Cs2ScAgF6(110) surface (space group Fm-3m, No. 225), 12.6 Å thick layer
functional: r2SCAN meta-GGA
ionization potential: 6.30 eV

Au5Ag4Zn4 (space group P-1, No. 2), neutral Au vacancy (V_Au) (next to 8 Au and 4 Zn), 26-atom host supercell
functional: DFT-LDA
density of states within about 0.4 eV of the Fermi level: 0.305 states/eV per atom

Mg2CdHgTe4 (space group I-4, No. 82)
functional: B3PW91
calculated band gap: 2.22 eV

Sc2TaRh9 (space group P4/mmm), neutral Ta vacancy, 48-atom cell, from the pure elements
functional: r2SCAN meta-GGA
formation energy: 4.71 eV

Pd4CuAl3 (space group P4/mmm, No. 123), neutral Al vacancy (V_Al) (14-fold site), 32-atom supercell, elemental reference states
functional: HSE06 hybrid DFT
remark: doubtful: it includes the strain energy of another functional's geometry
formation energy: 2.24 eV

ScHf3N2 (space group P-3m1, No. 164)
functional: r2SCAN+D3(BJ)
density of states within about 0.4 eV of the Fermi level: 0.647 states/eV per atom

Nb8Co (space group I4/mmm, No. 139)
functional: PET-OMat-S (machine-learned potential)
bulk modulus: 178 GPa

TaNbN2 (space group P-3m1)
functional: DFT (PBEsol)
density of states within about 0.4 eV of the Fermi level: 0.286 states/eV per atom

SrIn6Ga2 (space group P4/mmm, No. 123), neutral In antisite on the Sr site (In_Sr), 36-atom supercell, elemental reference states
functional: DFT (PBEsol)
formation energy: 2.12 eV

Ag6ZnGa5 (space group C2/m), neutral Ga vacancy (next to 6 Ag, 5 Ga and 1 Zn), 36-atom cell
functional: DFT (PBEsol)
density of states within about 0.4 eV of the Fermi level: 0.332 states/eV per atom

Cu2Sb-type manganese aluminum germanide, Si-for-Mn substitution (Si_Mn), sublattice concentration 1/8
functional: r2SCAN meta-GGA
density of states within about 0.4 eV of the Fermi level: 0.305 states/eV per atom
spin polarisation near the Fermi level: 23.44 %
net spin moment of the cell: 17.96 μB
largest spin moment on one atom: 3.048 μB

Y2S2Se (space group Immm), (100) surface, 12.0 Å film
functional: HSE06 hybrid DFT
mean distance to the nearest neighbour: 2.638 Å
distance between the film's outermost nuclei: 10.31 Å
shortest distance between two atoms: 2.514 Å

Sr4CaO5 (space group I4/m, No. 87), Y-for-Ca substitution (Y_Ca), sublattice concentration 1/4
functional: HSE06 hybrid DFT
calculated widest gap near the Fermi level: 4.748 eV
calculated gap between filled and empty levels: 0.000 eV

Nb3Ni (space group Pm-3n)
functional: SevenNet-0 (machine-learned potential)
shear modulus (Hill average): 40.84 GPa
Young's modulus (Hill average): 114.0 GPa
elastic constant C11: 257.6 GPa
elastic constant C12: 143.2 GPa
elastic constant C44: 32.51 GPa
highest zone-centre vibration of the computed cell: 206.4 cm⁻¹

TiVW4N6 (space group Pm, No. 6), S-for-N substitution (S_N) (site 4 of 6), sublattice concentration 1/12
functional: HSE06 hybrid DFT
substitution energy: 2.79 eV

Ir2CuAl4 (space group R-3m), (10-11) surface, 10.8 Å film
functional: r2SCAN meta-GGA
mean distance to the nearest neighbour: 2.461 Å
distance between the film's outermost nuclei: 9.829 Å
shortest distance between two atoms: 2.369 Å